DFT results

| Formula | Space group | Case | Method | Result |
|---|---|---|---|---|
| ScNiPdSn | Fm-3m | random alloy | r²SCAN | average scandium–nickel nearest-neighbour (NN) separation 2.75 angstrom; average scandium–palladium nearest-neighbour (NN) separation 2.78 angstrom; average nickel–tin nearest-neighbour (NN) separation 2.73 angstrom; average palladium–tin nearest-neighbour (NN) separation 2.80 angstrom |
| V0.5Sb1.5O5 | C2/c | random alloy | r²SCAN | average vanadium–oxygen nearest-neighbour (NN) separation 1.93 angstrom; average antimony–oxygen nearest-neighbour (NN) separation 1.99 angstrom |
| V0.75Zr0.25N | Fm-3m | random alloy | r²SCAN | average vanadium–nitrogen nearest-neighbour (NN) separation 2.14 angstrom; average zirconium–nitrogen nearest-neighbour (NN) separation 2.19 angstrom |
| SrGa3AlO7 | C2/c | random alloy | r²SCAN | average gallium–oxygen nearest-neighbour (NN) separation 1.84 angstrom; average aluminum–oxygen nearest-neighbour (NN) separation 1.77 angstrom |
| GeSe₁.₅S₀.₅ | I4̄2d | random solid solution | r2SCAN+rVV10 | average germanium–selenium nearest-neighbour (NN) separation 2.36 angstrom; average germanium–sulfur nearest-neighbour (NN) separation 2.24 angstrom |
| CuGa₀.₇₅B₀.₂₅S₂ | I4̄2d | random solid solution | r²SCAN | average gallium–sulfur nearest-neighbour (NN) separation 2.28 angstrom; average boron–sulfur nearest-neighbour (NN) separation 1.98 angstrom |
| Sn₀.₄₈₅Ti₀.₅₁₅Se₂ | P3̄m1 | random solid solution | r2SCAN+rVV10 | average tin–selenium nearest-neighbour (NN) separation 2.70 angstrom; average titanium–selenium nearest-neighbour (NN) separation 2.58 angstrom |
| Ga₁.₅Al₀.₅Se₃ | Cc | random solid solution | r²SCAN | average gallium–selenium nearest-neighbour (NN) separation 2.43 angstrom; average aluminum–selenium nearest-neighbour (NN) separation 2.41 angstrom |
| Nb₃Si₀.₅B₁.₅ | P4/mbm | random solid solution | r²SCAN | mean nearest-neighbour Si–Si distance 2.25 angstrom; average silicon–boron nearest-neighbour (NN) separation 2.11 angstrom; mean nearest-neighbour B–B distance 1.90 angstrom |
| Cu₂SiSe₂.₆₈₈S₀.₃₁₂ | Cc | random solid solution | r²SCAN | average copper–selenium nearest-neighbour (NN) separation 2.41 angstrom; average copper–sulfur nearest-neighbour (NN) separation 2.29 angstrom; average silicon–selenium nearest-neighbour (NN) separation 2.32 angstrom; average silicon–sulfur nearest-neighbour (NN) separation 2.21 angstrom |
| TaVC | P3̄m1 | random solid solution | r²SCAN | average tantalum–carbon nearest-neighbour (NN) separation 2.16 angstrom; average vanadium–carbon nearest-neighbour (NN) separation 2.06 angstrom |
| NiPt0.25Fe0.75 | P4/mmm | random alloy | r²SCAN | average nickel–platinum nearest-neighbour (NN) separation 2.57 angstrom; average nickel–iron nearest-neighbour (NN) separation 2.54 angstrom; mean nearest-neighbour Pt–Pt distance 2.70 angstrom; average platinum–iron nearest-neighbour (NN) separation 2.56 angstrom; mean nearest-neighbour Fe–Fe distance 2.54 angstrom |
| Sb1.75Rh0.25Te3 | R-3m | random alloy | r2SCAN+rVV10 | average antimony–tellurium nearest-neighbour (NN) separation 3.08 angstrom; average rhodium–tellurium nearest-neighbour (NN) separation 2.71 angstrom |
| In₀.₃₆₇Al₀.₆₃₃N | P6₃mc | random solid solution | r²SCAN | average indium–nitrogen nearest-neighbour (NN) separation 2.13 angstrom; average aluminum–nitrogen nearest-neighbour (NN) separation 1.92 angstrom |
| La₃Ta₀.₇Sb₀.₃O₇ | Cmcm | random solid solution | r²SCAN | average tantalum–oxygen nearest-neighbour (NN) separation 2.00 angstrom; average antimony–oxygen nearest-neighbour (NN) separation 2.00 angstrom |
| YV0.5Cr0.5O3 | Pnma | random alloy | r2SCAN+U | average vanadium–oxygen nearest-neighbour (NN) separation 2.01 angstrom; average chromium–oxygen nearest-neighbour (NN) separation 1.99 angstrom |
| Mg0.5Mn0.5Se | F-43m | random alloy | r2SCAN+rVV10 | average magnesium–selenium nearest-neighbour (NN) separation 2.56 angstrom; average manganese–selenium nearest-neighbour (NN) separation 2.53 angstrom |
| GdTi₀.₇₅Ga₀.₂₅O₃ | Pnma | random solid solution | r2SCAN+U | average titanium–oxygen nearest-neighbour (NN) separation 2.05 angstrom; average gallium–oxygen nearest-neighbour (NN) separation 2.00 angstrom |
| SnS0.375Te0.625 | Pnma | random alloy | r2SCAN+rVV10 | average tin–sulfur nearest-neighbour (NN) separation 2.65 angstrom; average tin–tellurium nearest-neighbour (NN) separation 2.96 angstrom |
| SnO₁.₇₃₈S₀.₂₆₂ | P4₂/mnm | random solid solution | r²SCAN | average tin–oxygen nearest-neighbour (NN) separation 2.10 angstrom; average tin–sulfur nearest-neighbour (NN) separation 2.40 angstrom |
| Mg₀.₈₇₅Zn₀.₁₂₅SiN₂ | Pna2₁ | random solid solution | r²SCAN | average magnesium–nitrogen nearest-neighbour (NN) separation 2.09 angstrom; average zinc–nitrogen nearest-neighbour (NN) separation 2.06 angstrom |
| Hg₀.₈₆₇Ru₀.₁₃₃S | F4̄3m | random solid solution | r2SCAN+rVV10 | average mercury–sulfur nearest-neighbour (NN) separation 2.57 angstrom; average ruthenium–sulfur nearest-neighbour (NN) separation 2.24 angstrom |
| As1.267Sb0.733Te3 | R-3m | random alloy | r2SCAN+rVV10 | average arsenic–tellurium nearest-neighbour (NN) separation 2.95 angstrom; average antimony–tellurium nearest-neighbour (NN) separation 3.06 angstrom |
| La₁.₇₅Gd₀.₂₅O₃ | Ia3̄ | random solid solution | r²SCAN | average lanthanum–oxygen nearest-neighbour (NN) separation 2.44 angstrom; average gadolinium–oxygen nearest-neighbour (NN) separation 2.36 angstrom |